With r2SCAN, we obtain for Sc2CoSn2 (C2/m) a worst-axis resistivity scaling figure of merit ρ0 × λ of 66.6 ×10⁻¹⁶ Ω m².
Calculations on Li2AcRhH8 (P-3m1) with r2SCAN yield an electron effective mass of 0.51 m₀.
Calculations on Ca2MnNpO6 (R-3) with r2SCAN+U yield a principal component of the electric field gradient at the calcium site of 4.20 ×10²¹ V/m², a η of the EFG at Ca of 0.00, a size of the Ca NMR quadrupolar coupling CQ of 4.14 MHz, a maximum calcium nuclear quadrupole resonance (NQR) frequency of 0.887 MHz, a principal component of the electric field gradient at the manganese site of 0.21 ×10²¹ V/m² and a η of the EFG at Mn of 0.00.
Calculations on BaPt2AlSn (P21/m) with r2SCAN yield a mean atomic volume of 22.9 Å³ per atom.
Calculations on Nb6NiIr (Pm-3) with r2SCAN yield an ε2 at 0.5 eV excluding the intraband (Drude) term of 127, an ε2 at 0.75 eV excluding the intraband (Drude) term of 78, an ε2 at 1 eV excluding the intraband (Drude) term of 71, an ε2 at 1.25 eV excluding the intraband (Drude) term of 60, an ε2 at 1.5 eV excluding the intraband (Drude) term of 49 and an ε2 at 2 eV excluding the intraband (Drude) term of 37.
With HSE06, we obtain for KPbMoF6 (P-31c) a theoretical direct gap Eg^dir of 3.66 eV.
Calculations on Ba2PuO2(PO4)2 (C2/m) with r2SCAN yield a theoretical direct gap Eg^dir of 1.71 eV and a theoretical Eg^SOC of 1.44 eV.
Calculations on BaSr6Ca2 (C2/m) with r2SCAN yield a calculated density of 2.51 g/cc.
Calculations on Ca2TaPt3Si4 (P-4m2) with r2SCAN yield a heat of formation of -0.87 eV/atom.
Calculations on Co5Ir3 (Cmmm) with r2SCAN yield an elastic stiffness C11 of 322 GPa, an elastic stiffness C12 of 194 GPa, an elastic stiffness C13 of 197 GPa, an elastic stiffness C22 of 342 GPa, an elastic stiffness C23 of 187 GPa and an elastic stiffness C33 of 338 GPa.
With r2SCAN, we obtain for Sc2PtAlS (P4/nmm) an ε2 at 0.5 eV excluding the intraband (Drude) term of 42, an ε2 at 0.75 eV excluding the intraband (Drude) term of 27, an ε2 at 1 eV excluding the intraband (Drude) term of 29, an ε2 at 1.25 eV excluding the intraband (Drude) term of 20, an ε2 at 1.5 eV excluding the intraband (Drude) term of 18 and an ε2 at 2 eV excluding the intraband (Drude) term of 9.6.
Calculations on Na3Pm3HfS8 (R-3m) with HSE06 (remark: 4f levels left out) yield a theoretical energy band gap of 2.73 eV.
Calculations on YZr2Ga6 (P6/mmm) with r2SCAN yield a Fermi-level DOS projected onto Y 4d orbitals (per eV per Y atom) of 0.52, a Fermi-level DOS projected onto Zr 4d orbitals (per eV per Zr atom) of 0.65, a Fermi-level DOS projected onto Ga 4s orbitals (per eV per Ga atom) of 0.009 and a Fermi-level DOS projected onto Ga 4p orbitals (per eV per Ga atom) of 0.11.
Calculations on C14H34N12O12S4 (P-1) with HSE06 yield a theoretical direct gap Eg^dir of 5.13 eV and a theoretical Eg^SOC of 5.13 eV.
With r2SCAN+rVV10, we obtain for Cs2LiAmAt6 (Fm-3m) an E_above_hull of 19 meV atom⁻¹, a calculated density of 6.38 g/cc and a ΔEf with SOC of -1.209 eV/atom.
Calculations on Na2PaNpN4 (P2/m) with r2SCAN yield a minimum neptunium–nitrogen bond distance d_min of 2.14 Å, a minimum protactinium–nitrogen bond distance d_min of 2.19 Å and a minimum sodium–nitrogen bond distance d_min of 2.66 Å.
With r2SCAN, we obtain for Y3Mg2Ir2PtZn (Amm2) a reflection dip wavelength λ_dip of 520 nm and a minimum reflectance of the dip of 52 %.
Calculations on CaHfWO6 (P-31c) with r2SCAN yield an energy separation between the two highest valence bands of 0.00 eV.
With r2SCAN, we obtain for Rh2PdZn4 (I4/mmm) a bulk modulus B of 154 GPa.
With HSE06, we obtain for Ba4Ta2O9 (P-3c1) a theoretical energy band gap of 5.21 eV.
Calculations on ScOBr (Pmmn) with r2SCAN+rVV10 yield a principal component of the electric field gradient at the scandium site of 2.55 ×10²¹ V/m², a η of the EFG at Sc of 0.72, a size of the Sc NMR quadrupolar coupling CQ of 13.6 MHz, a maximum scandium nuclear quadrupole resonance (NQR) frequency of 2.75 MHz, a principal component of the electric field gradient at the oxygen site of 0.25 ×10²¹ V/m² and a η of the EFG at O of 0.87.
Calculations on CaMg2Al9 (R-3m) with r2SCAN yield a size of the Mg NMR quadrupolar coupling CQ of 0.421 MHz and a maximum magnesium nuclear quadrupole resonance (NQR) frequency of 0.126 MHz.
Calculations on Ba8PN3Br4 (R-3m) with HSE06 yield a theoretical energy band gap of 1.86 eV.
With r2SCAN, we obtain for CuNiCoSe4 (Imma) a size of the Ni NMR quadrupolar coupling CQ of 8.44 MHz, a maximum nickel nuclear quadrupole resonance (NQR) frequency of 4.25 MHz, a principal component of the electric field gradient at the cobalt site of -2.40 ×10²¹ V/m², a η of the EFG at Co of 0.18, a size of the Co NMR quadrupolar coupling CQ of 24.3 MHz and a maximum cobalt nuclear quadrupole resonance (NQR) frequency of 5.20 MHz.
With r2SCAN, we obtain for Pr2Co3Ge5 (Ibam) a minimum cobalt–germanium bond distance d_min of 2.34 Å and a minimum praseodymium–germanium bond distance d_min of 2.94 Å.
Calculations on CoNiSn4 (P4/mmm) with r2SCAN yield a theoretical Eg^SOC of 0.00 eV.
Calculations on Ti3CS3 (P21/m) with r2SCAN yield an electron occupation of the 3d subshell per titanium atom of 2.7, a normalized first moment of the occupied Ti 3d projected density of states about EF of -3.22 eV, an electron occupation of the 2p subshell per carbon atom of 3.4, a normalized first moment of the occupied C 2p projected density of states about EF of -3.65 eV, an electron occupation of the 3p subshell per sulfur atom of 4.6 and a normalized first moment of the occupied S 3p projected density of states about EF of -3.72 eV.
With r2SCAN, we obtain for BiSc(BO3)2 (R-3) a Bader partial charge averaged over Bi sites of 2.08 e, a Bader partial charge averaged over Sc sites of 2.19 e, a Bader partial charge averaged over B sites of 2.41 e and a Bader partial charge averaged over O sites of -1.52 e.
With r2SCAN, we obtain for Sc3Ru2RhGa3 (P-62m) an ε2 at 0.5 eV excluding the intraband (Drude) term of 82, an ε2 at 0.75 eV excluding the intraband (Drude) term of 70, an ε2 at 1 eV excluding the intraband (Drude) term of 41, an ε2 at 1.25 eV excluding the intraband (Drude) term of 27, an ε2 at 1.5 eV excluding the intraband (Drude) term of 19 and an ε2 at 2 eV excluding the intraband (Drude) term of 16.
Calculations on NbRhGa (P-6m2) with r2SCAN yield a minimum rhodium–gallium bond distance d_min of 2.50 Å and a nearest-neighbour Nb–Nb distance of 2.83 Å.
Calculations on TiRu4Sn3 (I4/mmm) with r2SCAN yield a minimum ruthenium–tin bond distance d_min of 2.73 Å and a minimum titanium–ruthenium bond distance d_min of 2.73 Å.
With r2SCAN+rVV10, we obtain for CaIn2Bi (P4/mmm) a theoretical energy band gap of 0.00 eV.